Calculated properties

Formula & Symmetry & System & Functional & Remark & Result & lab value \\
\hline
BaLaBiO4 & Imma & - & r²SCAN & has imaginary modes; without LO-TO splitting & highest-frequency Γ mode without LO–TO splitting 495 cm-1 & - \\
beta-KSiH₃ & - & CB electrons & HSE06+SOC & - & Seebeck coefficient (1e+18 cm⁻³ doping, 600 K) -633 uV/K; Seebeck coefficient (1e+19 cm⁻³ doping, 600 K) -438 uV/K; Seebeck coefficient (1e+20 cm⁻³ doping, 600 K) -262 uV/K; Seebeck coefficient (1e+21 cm⁻³ doping, 600 K) -135 uV/K & - \\
CaSn₂S₅ & Pmmn & - & r2SCAN+rVV10 & - & maximum phonon wavenumber 427 cm-1; maximum longitudinal phonon frequency at the Gamma point 427 cm-1 & - \\
La₄Ni₃O₈ & I4/mmm & - & PBEsol+U & - & vibrational frequency with the highest IR intensity 273 cm-1; absolute infrared intensity of the most intense band 4296 km/mol; total IR intensity 12238 km/mol; highest polar LO phonon frequency 578 cm-1 & - \\
RhSbTe & P2₁3 & - & r²SCAN & signs depend on the cell's orientation & SHG tensor component d14 -61.9 pm/V & - \\
Cd₄Te₃Se & R3m & - & r2SCAN and r2SCAN+rVV10 & signs depend on the cell's orientation & electronic contribution to the Pockels coefficient r33 6.07 pm/V; electronic contribution to the Pockels coefficient r22 3.44 pm/V; electronic contribution to the Pockels coefficient r13 -1.98 pm/V; electronic contribution to the Pockels coefficient r51 -1.96 pm/V & - \\
SmSI & R-3m & - & r2SCAN+rVV10 & 4f levels left out & distance to the convex hull 0.0 meV per atom; calculated density 5.25 g/cm^3; heat of formation with spin-orbit effects included -2.072 eV/atom & density 5.28 g/cm³ (rhombohedral, X-ray density) \\
MgAuO₂ & Cmmm & at T = 600 K & r²SCAN & - & phononic part of the thermal conductivity 6.6 W/mK; isotopically pure lattice thermal conductivity 6.6 W/mK; κ_lat (grain size 100 nm) 4.8 W/mK; lattice thermal diffusivity 2.0 mm²/s; constant-volume heat capacity 3.24 MJ/(m³ K); mode-heat-capacity-weighted average anharmonic linewidth as a percentage of frequency 6.6 & - \\